Calculated properties

Formula & Case & Theory & Remark & Energy relative to the polar form [meV per 4-atom cell] \\
\hline
monolayer GeS (SnS type) & in a form with no polar shift, on its own relaxed lattice & r²SCAN & not checked against measurements & 292.47 \\
monolayer SnSe (SnS type) & at +2% strain along the zigzag axis with the other axis held, in a form with the polar displacement turned along the zigzag axis, on the polar form's lattice & r²SCAN & not checked against measurements & 129.63 \\
monolayer GeSe (SnS type) & in a form with no polar shift, on the polar form's lattice & r2SCAN+rVV10 & not checked against measurements; the gap closes away from the polar form, so it's sensitive to the k-mesh & 556.00 \\